Computed values

Formula  Symmetry  System  Method  Calculated electronic band gap [eV]  experimental value
KTl2Bi  Fm-3m  -  DFT-PBEsol  0.00  -
Li2TaNbO6  C2  -  DFT (r2SCAN)  4.20  -
PTaO4  Cmmm  uniaxial strain ε = +2% along [010]  DFT-PBE  0.00  -
RbGeBr2I  P4/mmm  external pressure of 8 GPa  WC  0.00  -
AlSb  -  -  DFT-PBEsol  1.13  band gap 1.62 eV (cubic, 298 K)
ordered InSe0.5S0.5  P3m1  -  DFT (LDA)  0.42  -
SnPtS4  P2/m  (100) plane strained biaxially by -0.5%  GW (G0W0@PBE)  1.46  -
Re3Ir5  Pmm2  -  DFT-PBEsol  0.00  -
rock-salt CdS  Fm-3m  (001) plane strained biaxially by +4.5%  DFT (r2SCAN)  0.41  unstrained CdS (hexagonal (greenockite)): band gap 2.42 eV (direct)
PtO2  -  2D form  HSE06@PBE  3.18  -
Sc2AlN3  I4/mmm  -  optB86b-vdW  0.26  -
Li2PdO2  Immm  uniaxial strain ε = -0.75% along [010]  GW (G0W0@PBEsol)  2.95  -
MgZnSe2  P3m1  -  HSE06@PBE  2.55  -
ZrNbF6  Fm-3m  -  PBE+U  0.00  -
GeSiN2O  Cc  -  DFT-PBEsol  3.83  -
B2AsSb  R3m  -  DFT-PBE  0.73  -
BaPCl  Cc  under biaxial strain of -3% in the (001) plane, other dimensions fixed  HSE06@PBE  1.60  -
PbZnTe2  P-6m2  at 1.5 GPa  PBE+D3(BJ)  0.00  -
SnSi5Ge6  C2  uniaxial strain ε = +1% along [010]  GFN1-xTB (tight binding)  0.41  -
LiInIr4O8  F-43m  (001) plane strained biaxially by -2%  DFT-PBE  0.00  -
PtCu6  R-3m  at 10 GPa  WC  0.00  -
CoSbO4  I-4m2  -  r2SCAN+rVV10  0.00  -
ordered Ge0.5Si0.5O2  P2_1  uniaxial strain ε = +3% along [100]  HSE06@PBE  5.88  -
PbZnSe2  -  sheet, +1.5% biaxial strain in its plane  DFT-PBE  0.86  -